Simulation summary

In the lab, Co (α (hcp), P63/mmc) shows a Young's modulus of 210 GPa. In the lab, Co (ε, hcp, P63/mmc) shows a shear modulus of 77.3 GPa. r2SCAN meta-GGA predicts that Co in Im-3m has a G-modulus of 104 GPa and a Young modulus of 267 GPa.

r2SCAN meta-GGA predicts that WRe2Os2C in P-6m2 has a G-modulus of 210 GPa and a Young modulus of 535 GPa.

r2SCAN meta-GGA gives Al2Mo2O7 in P-1 a G-modulus of 126 GPa and a Young modulus of 318 GPa.

r2SCAN meta-GGA gives Ge2MoO7 in C2 a G-modulus of 48 GPa and a Young modulus of 123 GPa.

r2SCAN meta-GGA predicts that PtTi4N3 in R-3m has a G-modulus of 114.6 GPa and a Young modulus of 299 GPa.

r2SCAN meta-GGA gives Ti3OsIr in I4mm a G-modulus of 115 GPa and a Young modulus of 294 GPa.

r2SCAN meta-GGA gives Fe4Al5 in I4/mmm a G-modulus of 42 GPa and a Young modulus of 113 GPa.

r²SCAN+rVV10 predicts that SiB2O5 in P3_121 has a G-modulus of 37 GPa and a Young modulus of 84 GPa.

r²SCAN+U predicts that CrF3 in Pnma has a G-modulus of 29 GPa and a Young modulus of 64 GPa.

r2SCAN meta-GGA gives SrBiCrTcO6 in R3 a G-modulus of 83 GPa and a Young modulus of 211 GPa.

r2SCAN meta-GGA gives Ca3TiRh4Sn12 in P4_2/mcm a G-modulus of 37 GPa and a Young modulus of 96 GPa.

r2SCAN meta-GGA gives LiGd4H3Br8 in Pm a G-modulus of 18 GPa and a Young modulus of 43 GPa.